- MgHg3ZnTe5 (Imm2), (100) surface, 9.1 Å film: r2SCAN meta-GGA (remark: doubtful: it includes the strain energy of another functional's geometry) surface energy 0.2 J/m2
- LiMg<sub>2</sub>Ag(110) surface (Fm-3m), d<sub>slab</sub> = 4.7 Å: DFT (PBEsol) (remark: doubtful: it includes the strain energy of another functional's geometry) surface energy 0.9 J/m2
- AuCu I(110) surface, d<sub>slab</sub> = 6.0 Å: EAM (force field) surface energy 1.4 J/m2
- Heusler TiFe<sub>2</sub>Sn(110) surface (Fm-3m), d<sub>slab</sub> = 6.3 Å: DFT-LDA (remark: doubtful: it includes the strain energy of another functional's geometry) surface energy 2.5 J/m2
- BaNCSCl (P21/m), (010) surface, 9.1 Å film: optB86b-vdW (remark: doubtful: it includes the strain energy of another functional's geometry) surface energy 0.4 J/m2
- Fe<sub>3</sub>CoPdNi(010) surface (Amm2), d<sub>slab</sub> = 3.6 Å: DFT (PBEsol) (remark: doubtful: it includes the strain energy of another functional's geometry) surface energy 2.6 J/m2
- rock-salt InAs (Fm-3m), (001) surface, 17.3 Å film: MACE-MPA-0 (machine-learned potential) surface energy 0.3 J/m2; vs measured: InAs (F-43m): surface energy = 0.43 J/m² (single crystal, (110) face, indentation)
- Ge<sub>5</sub>Si<sub>2</sub>C<sub>3</sub>(11-20) surface (R3m), d<sub>slab</sub> = 3.5 Å: r2SCAN meta-GGA (remark: doubtful: it includes the strain energy of another functional's geometry) surface energy 0.6 J/m2